Calculated properties

compound	space group	functional	remark	result
monoclinic Na3Ni2HfO6	C2/m	HSE06 hybrid DFT	-	sizes of the largest moments within atomic spheres (Ni) 1.47 μB
tetragonal Mg3ScS4	I4/mmm	HSE06 hybrid DFT	-	sizes of the largest moments within atomic spheres (Sc) 0.38 μB
monoclinic Sr5AgO6	C2/m	HSE06 hybrid DFT	-	sizes of the largest moments within atomic spheres (Ag) 0.35 μB; sizes of the largest moments within atomic spheres (O) 0.18 μB
trigonal CsCe2Cl6	P-31m	HSE06 hybrid DFT	-	sizes of the largest moments within atomic spheres (Ce) 1.28 μB
triclinic KHg2F8	P-1	HSE06 hybrid DFT	-	sizes of the largest moments within atomic spheres (Hg) 0.18 μB; sizes of the largest moments within atomic spheres (F) 0.10 μB
orthorhombic YbRhO3	Cmcm	HSE06 hybrid DFT	-	sizes of the largest moments within atomic spheres (Yb) 0.98 μB
tetragonal Sr2CuO2F2	I4/mmm	HSE06 hybrid DFT	-	sizes of the largest moments within atomic spheres (Cu) 0.65 μB
monoclinic VBO3	P21/m	HSE06 hybrid DFT	-	sizes of the largest moments within atomic spheres (V) 1.56 μB
tetragonal Sr3LaV4O12	I4/m	HSE06 hybrid DFT	-	sizes of the largest moments within atomic spheres (V) 1.17 μB
monoclinic KCu2Mg2V3O12	C2/c	HSE06 hybrid DFT	-	sizes of the largest moments within atomic spheres (Cu) 0.78 μB
monoclinic NiNbO4	P2/c	HSE06 hybrid DFT	-	sizes of the largest moments within atomic spheres (Ni) 0.93 μB
hexagonal Ba3Ir2NbO9	P63/mmc	HSE06 hybrid DFT	-	sizes of the largest moments within atomic spheres (Ir) 0.30 μB
triclinic BaV13O18	P1	HSE06 hybrid DFT	-	sizes of the largest moments within atomic spheres (V) 1.98 μB
orthorhombic BaYZn3CoO7	Cmc21	HSE06 hybrid DFT	-	sizes of the largest moments within atomic spheres (Co) 2.90 μB; sizes of the largest moments within atomic spheres (O) 0.20 μB
triclinic CoMnV4O12	P1	HSE06 hybrid DFT	-	sizes of the largest moments within atomic spheres (Mn) 4.13 μB; sizes of the largest moments within atomic spheres (Co) 2.61 μB
orthorhombic CsIrTeO6	Imma	HSE06 hybrid DFT	-	sizes of the largest moments within atomic spheres (Ir) 0.80 μB
monoclinic La12Cu6O25	C2	HSE06 hybrid DFT	-	sizes of the largest moments within atomic spheres (Cu) 0.97 μB; sizes of the largest moments within atomic spheres (O) 0.18 μB
Ba5Sm8Mn4O21	I4/m	HSE06 hybrid DFT	4f moments left out	sizes of the largest moments within atomic spheres (Mn) 3.99 μB
triclinic CuCoF6	P-1	HSE06 hybrid DFT	-	sizes of the largest moments within atomic spheres (Co) 3.18 μB; sizes of the largest moments within atomic spheres (Cu) 1.29 μB
monoclinic K3Zn2O4	C2/c	HSE06 hybrid DFT	-	sizes of the largest moments within atomic spheres (O) 0.22 μB
rhombohedral CsCo2InCl8	R-3	HSE06 hybrid DFT	-	sizes of the largest moments within atomic spheres (Co) 2.57 μB
monoclinic MgTiO(BO3)	P21/c	HSE06 hybrid DFT	-	sizes of the largest moments within atomic spheres (Ti) 0.69 μB
tetragonal Rb2Na4Co2O5	P42/mnm	HSE06 hybrid DFT	-	sizes of the largest moments within atomic spheres (Co) 2.37 μB; sizes of the largest moments within atomic spheres (O) 0.16 μB
triclinic Cu3Co3Te2O16	P1	HSE06 hybrid DFT	-	sizes of the largest moments within atomic spheres (Cu) 1.06 μB; sizes of the largest moments within atomic spheres (Co) 0.91 μB; sizes of the largest moments within atomic spheres (O) 0.33 μB